When Sc2Ir3Si4 (space group Cmce) is calculated with r2SCAN, the formation energy is -0.98 eV/atom.
We ran r2SCAN on NaY(SeO4)2 (space group I-4) and found that its formation energy is -1.67 eV/atom.
We ran r2SCAN on Sc4C3 (space group I-43d) and found that its formation energy is -0.64 eV/atom.
When Mo2O5 (space group I-4) is calculated with r2SCAN, the formation energy is -2.08 eV/atom.
When InSiTe3 (space group R-3) is calculated with HSE06+D3, the formation energy is -0.28 eV/atom.
We ran r2SCAN on CuCdAlTe3 (space group Cm) and found that its formation energy is -0.46 eV/atom.
We ran r2SCAN on hcp Tc (space group P6_3/mmc) and found that its formation energy is 0.00 eV/atom.
When Ta3Ga (space group Cmcm) is calculated with r2SCAN, the formation energy is -0.11 eV/atom.
When KSnSb (space group P6_3mc) is calculated with HSE06+D3, the formation energy is -0.39 eV/atom.
When WBe8Ge4Si3P16 (space group I-4) is calculated with r2SCAN, the formation energy is -0.31 eV/atom.
We ran r²SCAN+rVV10 on CaSnSe2 (space group I4_1/amd) and found that its formation energy is -1.37 eV/atom.
When ZrTa2C (space group Cmmm) is calculated with r2SCAN, the formation energy is -0.48 eV/atom.